Cu3TiS2Te2 (Cmm2) / PET-OMAD-S (machine-learned potential) / lowest optical phonon at the zone centre (negative if imaginary): 61.20 cm⁻¹
tetragonal YCuGa2Al4 (P4/mmm) / GGA-PBEsol / bulk modulus: 90 GPa
Sr4MnPdO6 (C2/m) / LDA (remark: doubtful: it includes the strain energy of another functional's geometry) / energy of mixing from Sr2MnO3 and Sr2PdO3 in the Immm structure: -21.84 meV/atom
Ca2AsF (Pmmn) / DD-PBE0 / calculated smallest direct gap: 1.993 eV
CdBiSbTe (R3m), on the lattice of CdInSbTe / HSE / calculated band gap: 0.49 eV
LiNbO3-type ZnGeO3, uniaxially strained by -2% along [11-20] / PET-OMAD-S (machine-learned potential) / volume: 9.5 Å³ per atom
Mg3CdZn2O6 (P3m1) / r²SCAN / hole mass (harmonic mean over directions): 0.947 m_e
tetragonal ZnY2 (P4/mmm) / r²SCAN / resistivity from phonons at 300 K (in the basal plane): 89.64 μΩ cm / resistivity from phonons at 300 K (along c): 169.0 μΩ cm / electron-phonon coupling constant λ: 0.550 / electrons' mean free path at 300 K: 2.350 nm